Boltzmann equation in r2SCAN, with Y's mass set to 175 run on LaY(BO3)2 in P21/c, temperature: 300, mass of: Y, mass: 175.0 finished: r2SCAN Boltzmann-transport lattice thermal conductivity κl along the best-conducting direction at 300 K after mass substitution on one element = 1.64 W/mK, smallest principal component of the lattice thermal conductivity tensor at 300 K from the Boltzmann transport equation with r²SCAN and a modified mass for one element = 1.35 W/mK, lattice thermal conductivity anisotropy κ_max/κ_min at 300 K with one element's mass changed (BTE, r2SCAN) = 1.22, mean phonon Γ/ω at 300 K (r2SCAN BTE, atomic mass of one species altered) = 3.50 %, relative coherence contribution to the lattice thermal conductivity at 300 K (BTE, r2SCAN, one element's mass changed) = 29.00 %, four-phonon scattering fraction for heat-carrying modes at 300 K from the Boltzmann transport equation with r2SCAN and an altered atomic mass for one element = 15.4 %